Task: estimate the DFT-PBEsol result for the (11-20) face of Au2MgSrGe2 (P-3m1, no. 164) (6.6 Å thick layer).
Answer: density of states within about 0.2 eV of the Fermi energy 0.498 states/eV per atom

Task: estimate the DFT-PBEsol result for Sn2MgNa6 (C2/m, no. 12).
Answer: bulk modulus K 16 GPa

Q: What does DFT-r2SCAN give for a neutral Ge vacancy defect (VGe) in Ba4GeP (P4/mmm, no. 123) (supercell size: 24 atoms, reference: pure elements)?
A: The ΔE_f is 2.47 eV.

Task: estimate the DFT-HSE06 result for an In dopant on an Au site (InAu) in AgAu4 (C2/m, no. 12) (on 1 of 24 sublattice sites).
Answer: density of states within about 0.4 eV of the Fermi energy 0.233 states/eV per atom

Q: What does DFT-PBEsol give for BaSr3Ir4 (Pm)?
A: The density of states within about 0.4 eV of the Fermi energy is 0.564 states/eV per atom and the mixing energy relative to BaIr and SrIr in the Pnma structure is 3.351 meV atom⁻¹.

Task: estimate the DFT-r2SCAN result for the (010) surface of La2PdNiCu (P21/m) (14.5 Å film).
Answer: density of states within about 0.2 eV of the Fermi energy 0.707 states/eV per atom

Q: What does DFT-r2SCAN give for a neutral Si vacancy defect (VSi) (next to 1 Co, 3 Ni, 3 Pt and 3 Si) in NiPtCoSi3 (R3m, no. 160) (24 atoms per supercell)?
A: The average outward relaxation of the first-neighbor shell around the defect is 0.002 angstrom and the largest host-atom relaxation distance is 0.086 angstrom.

Q: What does DFT (LDA) give for TiAl3-type InPd3 (remark: doubtful: the average over energy may be far from the value at the Fermi level itself, and can even change the other way)?
A: The density of states within about 0.4 eV of the Fermi energy is 0.582 states/eV per atom.